Calculated properties

Cs₂Pd₃Se₄ [Fmmm] / r²SCAN / mass per unit volume 5.619 g/cm³ / average distance from each atom to its closest neighbor 2.760 Å / a-axis length 6.553 Å / unit-cell edge length b 11.16 Å / unit-cell edge length c 14.56 Å / average distance from Pd to its 4 nearest neighbors 2.475 Å
Mo2WRu3Ni6 [C2/m] / r²SCAN / mass per unit volume 11.46 g/cm³ / average distance from each atom to its closest neighbor 2.561 Å / a-axis length 9.137 Å / unit-cell edge length b 5.135 Å / unit-cell edge length c 6.373 Å / ∠(a, c) of the conventional cell 92.21 degrees
L12 AlCu₃ [Pm3̄m] / r²SCAN / mass per unit volume 7.476 g/cm³ / average distance from each atom to its closest neighbor 2.576 Å / a-axis length 3.643 Å / average distance from the Al site to its 12 nearest neighbors 2.576 Å
Ga₃LaO₆ [Pc] / GGA-PBEsol / mass per unit volume 6.788 g/cm³ / average distance from each atom to its closest neighbor 1.984 Å / a-axis length 5.227 Å / unit-cell edge length b 5.361 Å / unit-cell edge length c 9.324 Å / ∠(a, c) of the conventional cell 123.7 degrees
AgSbSn [F4̄3m], uniaxial strain ∥ [001]: +1.5% / r²SCAN / mass per unit volume 7.297 g/cm³ / average distance from each atom to its closest neighbor 2.953 Å / shortest Sb–neighbor distance in the first coordination shell 2.953 Å / longest Sb–neighbour distance in the first coordination sphere 2.953 Å / mean strain normal to the load axis -0.519 %
RuIr7 [Fm-3m] / r²SCAN / mass per unit volume 21.29 g/cm³ / average distance from each atom to its closest neighbor 2.712 Å / a-axis length 7.671 Å / average distance from the Ir site to its 12 nearest neighbors 2.712 Å
PtS₂SeSnTe [Cm] / r2SCAN+D3(BJ) / mass per unit volume 6.920 g/cm³ / average distance from each atom to its closest neighbor 2.503 Å / average distance from Pt to its 6 nearest neighbors 2.527 Å / average distance from Sn to its 6 nearest neighbors 2.671 Å
In₄KRbTe₄Tl₂ [C2/m] / GGA-PBEsol / mass per unit volume 6.358 g/cm³ / average distance from each atom to its closest neighbor 3.264 Å / a-axis length 17.48 Å / unit-cell edge length b 5.534 Å / unit-cell edge length c 9.747 Å / ∠(a, c) of the conventional cell 123.6 degrees
KInS [P21/m] / HSE / mass per unit volume 3.292 g/cm³ / average distance from each atom to its closest neighbor 2.831 Å / a-axis length 6.253 Å / unit-cell edge length b 4.432 Å / unit-cell edge length c 7.437 Å / ∠(a, c) of the conventional cell 114.5 degrees
In₂Zn [I4/mcm] / r²SCAN / mass per unit volume 7.396 g/cm³ / average distance from each atom to its closest neighbor 2.890 Å / average distance from the Zn site to its 10 nearest neighbors 2.917 Å
GePdSiV [Pmn2₁] / r²SCAN / mass per unit volume 7.295 g/cm³ / average distance from each atom to its closest neighbor 2.498 Å / a-axis length 2.931 Å / unit-cell edge length b 5.957 Å / unit-cell edge length c 6.728 Å / average distance from the V site to its 10 nearest neighbors 2.710 Å
CaO₈SrW₂ [I4̄] / r²SCAN / mass per unit volume 6.234 g/cm³ / average distance from each atom to its closest neighbor 1.908 Å / a-axis length 5.342 Å / unit-cell edge length c 11.63 Å / average distance from the Ca site to its 8 nearest neighbors 2.498 Å
BaO₆SbScSr [F4̄3m] / r²SCAN / mass per unit volume 5.992 g/cm³ / average distance from each atom to its closest neighbor 2.173 Å / a-axis length 8.146 Å / average distance from Ba to its 12 nearest neighbors 2.881 Å / average distance from Sr to its 12 nearest neighbors 2.881 Å
AlBrClI [P1] / r2SCAN+D3(BJ) / mass per unit volume 3.861 g/cm³ / average distance from each atom to its closest neighbor 2.476 Å / a-axis length 6.365 Å / unit-cell edge length b 6.395 Å / unit-cell edge length c 7.070 Å / average distance from Br to its 2 nearest neighbors 2.509 Å
Al₂Pd₃RhTa₂ [I4mm] / r²SCAN / mass per unit volume 11.70 g/cm³ / average distance from each atom to its closest neighbor 2.634 Å / a-axis length 4.075 Å / unit-cell edge length c 14.32 Å / average distance from Rh to its 13 nearest neighbors 2.791 Å / average distance from Pd to its 13 nearest neighbors 2.807 Å
CuSn [Cmcm] / r²SCAN / mass per unit volume 8.299 g/cm³ / average distance from each atom to its closest neighbor 2.572 Å / a-axis length 3.840 Å / unit-cell edge length b 9.279 Å / unit-cell edge length c 4.093 Å / minimum pair distance r_min around Sn sites 2.657 Å